DFT results

| Crystal | Symmetry | Case | Theory | Remark | Lowest-lying phonon scattering resonance frequency, phase-shift derived, sharp or broad [THz] |
|---|---|---|---|---|---|
| ZnInGaO4 | R3m | point defect Si_Zn, ordered model, q = +2 | HSE06 (partly with r²SCAN force constants) + T-matrix | not checked against measurements; the defect's scattering is probably a little low; a charged defect's resonance can depend on the cell's size; the real, disordered material conducts heat much less well | 2.1 |
| 4H-SiC | P63mc | Sr on Si's site, 4H polytype, quasi-cubic (k) Si site, charge -2 | HSE06 (partly with r²SCAN force constants) + T-matrix | not checked against measurements; the defect's scattering is probably a little low; a charged defect's resonance can depend on the cell's size; from a small supercell, whose images affect the defect strongly | 3.2 |
| rutile SnO2 | P42/mnm | point defect Pt_Sn, electrically neutral | PBEsol (partly with r²SCAN force constants) + T-matrix | not checked against measurements | 4.0 |
| β-Ga2O3 | - | point defect As_Ga, charge-neutral, on the Ga(oct) sublattice | PBEsol (partly with r²SCAN force constants) + T-matrix | not checked against measurements | 5.2 |
| cubic BAs | F-43m | point defect Ru_B, charge state +1 | r²SCAN + T-matrix | not checked against measurements | 3.2 |
| wurtzite ZnO | P63mc | Nb on Zn's site, charge +3 | HSE06 (partly with r²SCAN force constants) + T-matrix | not checked against measurements; the defect's scattering is probably a little low; a charged defect's resonance can depend on the cell's size; the change in the bonds probably reaches beyond the atoms calculated | 2.3 |
| β-Si3N4 | P63/m | point defect Au_Si, net charge -3, off-centre Au in the optimised geometry | HSE06 (partly with r²SCAN force constants) + T-matrix | not checked against measurements; the defect's scattering is probably a little low; a charged defect's resonance can depend on the cell's size; this method makes the pure crystal's conductivity far too high | 1.8 |
| corundum (Al2O3) | - | point defect Fe_Al, neutral defect with 5 unpaired electrons | HSE06 (partly with r²SCAN force constants) + T-matrix | not checked against measurements; leaves out scattering by the defect's spin or reorientation | 7.3 |